Ti2CoAl (F-43m); WC; DOS near E<sub>F</sub> (about ±0.2 eV) 1.024 states/eV per atom; avg. Fermi velocity v<sub>F</sub> 1.445 10⁵ m/s; spin polarisation in the vicinity of the Fermi level 99.10 %; largest atomic spin magnetic moment 0.930 μB
SrCu<sub>2</sub>Al<sub>3</sub> (P6/mmm); r2SCAN; DOS near E<sub>F</sub> (about ±0.2 eV) 0.293 states/eV per atom
Y<sub>2</sub>C (Cmcm); HISS; DOS near E<sub>F</sub> (about ±0.2 eV) 0.459 states/eV per atom
Ba<sub>2</sub>AgO<sub>4</sub> (I4/mmm); LDA (remark: doubtful: the average over energy may be far from the value at the Fermi level itself, and can even change the other way); DOS near E<sub>F</sub> (about ±0.2 eV) 0.176 states/eV per atom
Nb<sub>2</sub>Fe (I4/mcm); r2SCAN; DOS near E<sub>F</sub> (about ±0.2 eV) 0.958 states/eV per atom
LaZn<sub>2</sub>Al<sub>2</sub> (I4/mmm); PBEsol; DOS near E<sub>F</sub> (about ±0.2 eV) 0.301 states/eV per atom
ZrGe (Cmcm), under biaxial strain of +3% in the (001) plane, other dimensions fixed; PBEsol; DOS near E<sub>F</sub> (about ±0.2 eV) 0.378 states/eV per atom; avg. Fermi velocity v<sub>F</sub> 4.152 10⁵ m/s; E<sub>strain</sub> 29.99 meV per atom; mean in-plane stress σ<sub>∥</sub> (positive = tensile) 8.098 GPa
AgMg<sub>3</sub>Zn<sub>2</sub> (Amm2); PBEsol; DOS near E<sub>F</sub> (about ±0.2 eV) 0.251 states/eV per atom
CaMgGe<sub>2</sub>Al (I-4m2); PBEsol; DOS near E<sub>F</sub> (about ±0.2 eV) 0.319 states/eV per atom; direction-averaged ω<sub>p</sub> 4.908 eV; bare in-plane plasma frequency ω<sub>p</sub>,ab 3.518 eV; ω<sub>p</sub> ∥ c 6.892 eV; directionally averaged resistivity–mean free path product 16.73 10⁻¹⁶ Ω m²; resistivity–mean free path product in the basal plane 30.05 10⁻¹⁶ Ω m²
SrPt3Zn2 (P6/mmm); PBEsol+SOC; DOS near E<sub>F</sub> (about ±0.2 eV) 0.362 states/eV per atom
Y4Au3Li (P4/mmm), -1.2% biaxial strain in the (001) plane; LDA; DOS near E<sub>F</sub> (about ±0.2 eV) 0.723 states/eV per atom; E<sub>strain</sub> 2.364 meV per atom; mean in-plane stress σ<sub>∥</sub> (positive = tensile) -1.446 GPa
PdNiSn (P4/nmm); HSE06; DOS near E<sub>F</sub> (about ±0.2 eV) 0.169 states/eV per atom
NbPd<sub>6</sub>Ga (P4/mmm); HSE06; DOS near E<sub>F</sub> (about ±0.2 eV) 0.174 states/eV per atom
SrMgZn<sub>2</sub>Ge<sub>2</sub> (P-3m1), (0001) in-plane biaxial strain of -2.4%; HSE06; DOS near E<sub>F</sub> (about ±0.2 eV) 0.096 states/eV per atom; E<sub>strain</sub> 12.90 meV per atom; mean in-plane stress σ<sub>∥</sub> (positive = tensile) -4.311 GPa
NiAs-type PtSn; PBEsol; DOS near E<sub>F</sub> (about ±0.2 eV) 0.363 states/eV per atom; avg. Fermi velocity v<sub>F</sub> 10.31 10⁵ m/s
Au3InSnBi (R3), +5.4% shear strain between [11-20] and [1-100]; r2SCAN; DOS near E<sub>F</sub> (about ±0.2 eV) 0.391 states/eV per atom; E<sub>strain</sub> 1.502 meV per atom; tangential stress 0.438 GPa
Ge5Si2C (Cmm2); LDA; DOS near E<sub>F</sub> (about ±0.2 eV) 0.056 states/eV per atom
La<sub>4</sub>Pd<sub>2</sub>Zn<sub>2</sub>BC (I4/mmm), -1.2% axial strain in the [100] direction; r2SCAN; DOS near E<sub>F</sub> (about ±0.2 eV) 0.580 states/eV per atom; E<sub>strain</sub> 0.563 meV per atom; tension-positive uniaxial stress -0.627 GPa
HfTe<sub>2</sub> (P6<sub>3</sub>mc); r2SCAN; DOS near E<sub>F</sub> (about ±0.2 eV) 0.187 states/eV per atom
MoCu (P2<sub>1</sub>/m), using the MoAg cell parameters; r2SCAN; DOS near E<sub>F</sub> (about ±0.2 eV) 0.556 states/eV per atom; direction-averaged ω<sub>p</sub> 4.840 eV; directionally averaged resistivity–mean free path product 11.45 10⁻¹⁶ Ω m²
Ta<sub>4</sub>Cr (R-3m); HSE03; DOS near E<sub>F</sub> (about ±0.2 eV) 0.878 states/eV per atom
CuNiSn (P4/nmm); WC; DOS near E<sub>F</sub> (about ±0.2 eV) 0.577 states/eV per atom
SrLa<sub>3</sub>Zn<sub>2</sub> (P4/mmm); HSE03+SOC; DOS near E<sub>F</sub> (about ±0.2 eV) 1.105 states/eV per atom
LaO2 (I4/mmm), on the lattice of LaN2; LDA; DOS near E<sub>F</sub> (about ±0.2 eV) 0.276 states/eV per atom; avg. Fermi velocity v<sub>F</sub> 7.356 10⁵ m/s
NbTiSi (I4/mmm); WC; DOS near E<sub>F</sub> (about ±0.2 eV) 0.686 states/eV per atom
CoPd<sub>7</sub> (I4/mmm); PBEsol+SOC; DOS near E<sub>F</sub> (about ±0.2 eV) 1.502 states/eV per atom; largest atomic spin magnetic moment 2.139 μB; largest single-atom μ<sub>orb</sub> (magnitude) 0.136 μB
Ni<sub>2</sub>Co<sub>3</sub> (I4/mmm); LDA; DOS near E<sub>F</sub> (about ±0.2 eV) 1.294 states/eV per atom; spin polarisation in the vicinity of the Fermi level -72.95 %; largest atomic spin magnetic moment 1.688 μB
Mg<sub>2</sub>CoZn<sub>2</sub>Cu (C2/m); LDA; DOS near E<sub>F</sub> (about ±0.2 eV) 0.446 states/eV per atom
Hf3FeAl4 (P4/mmm); PBEsol; DOS near E<sub>F</sub> (about ±0.2 eV) 0.713 states/eV per atom
beta1-Cu<sub>3</sub>Al (Fm-3m), (111) in-plane biaxial strain of -1%; LDA; DOS near E<sub>F</sub> (about ±0.2 eV) 0.249 states/eV per atom; avg. Fermi velocity v<sub>F</sub> 12.18 10⁵ m/s; E<sub>strain</sub> 3.410 meV per atom; mean in-plane stress σ<sub>∥</sub> (positive = tensile) -4.887 GPa
Hf<sub>2</sub>NbIn (P4/mmm); OFR2; DOS near E<sub>F</sub> (about ±0.2 eV) 0.924 states/eV per atom
AgCuFe2O4 (P-6m2); optB88-vdW; DOS near E<sub>F</sub> (about ±0.2 eV) 0.824 states/eV per atom; spin polarisation in the vicinity of the Fermi level -95.39 %; largest atomic spin magnetic moment 0.986 μB